formula & system & theory & remark & result \\
\hline
SiO2 on relaxed Si0.5Ge0.5(001) & O atom (bonded to 2 Si at 1.61 to 1.69 Å with an angle of 117°; 3.0 Å from the defect's centre; 0.4 Å into the amorphous SiO2 from the interface) at a Ge dangling bond (backed by two Si and one Ge) (charge -1; 1.0 Å into the Si0.5Ge0.5 from the interface) in a stack & PBEsol ΔSCF on HSE06 geometries & atoms' shifts narrowly missed their lab check; one small model of the interface; the alloy is an ordered stand-in & O 1s binding energy shift relative to the average inside the defect-free amorphous SiO$_2$ -1.80 eV; initial-state part of ΔE$_B$(O 1s) w.r.t. the mean E$_B$ of interior sites in amorphous SiO$_2$ with the defect absent -0.58 eV; core-hole screening part of the oxygen 1s XPS peak shift from the mean position inside the defect-free amorphous SiO$_2$ layer -1.22 eV \\
amorphous 1:1:4 indium-gallium-zinc oxide & O atom (neighbours Zn at 1.89 Å (which has 3 O), Zn at 2.05 Å (5 O), Zn at 2.06 Å (4 O), Zn at 2.15 Å (4 O); 2.86 Å from the defect) at an O vacancy (charge 0; the missing O was bonded to 4 Zn; nearest metals Zn at 1.7 Å, Zn at 1.8 Å, Zn at 2.0 Å, Zn at 2.1 Å and Zn at 2.8 Å) & HSE06 ΔSCF on r2SCAN geometries & not checked against measurements; a learned potential made the glass & O 1s core-level binding energy shift relative to the O average in the defect-free film 0.13 eV \\
monoclinic hafnium oxide & Va$_{O}$–Al$_{Hf}$ center, charge +1, on the O site with 3 Hf at 2.04 to 2.14 Å, atom: O with 1 Al at 1.91 Å and 2 Hf at 2.04 to 2.07 Å, 1.9 Å from the defect & r2SCAN ΔSCF & such values missed their lab check & ΔE$_B$(O 1s) relative to the same site in the perfect lattice 0.34 eV; O 1s BE shift referenced to the mean over O sites in the pristine host 0.10 eV; O 1s initial-state CLS vs. the equivalent site in defect-free bulk 0.24 eV; screening contribution to the O 1s binding-energy shift with respect to the corresponding site in the pristine crystal 0.10 eV \\
low-density amorphous InGaZnO$_4$ (4.75 g/cm³) & O atom (neighbours Ga at 1.84 Å (which has 4 O), Zn at 1.89 Å (3 O), In at 2.09 Å (4 O); 2.82 Å from the defect) at an O vacancy (charge +2; the missing O was bonded to 1 In, 1 Ga and 1 Zn; nearest metals In at 2.3 Å, Zn at 2.4 Å, Ga at 2.7 Å, Zn at 2.9 Å and Zn at 3.5 Å) & LAK ΔSCF on r2SCAN geometries & not checked against measurements; a learned potential made the glass; includes a lasting rearrangement of the glass; without the cell's charged background, about 0.2 eV higher per unit of positive charge & O 1s core-level binding energy shift relative to the O average in the defect-free film 0.98 eV \\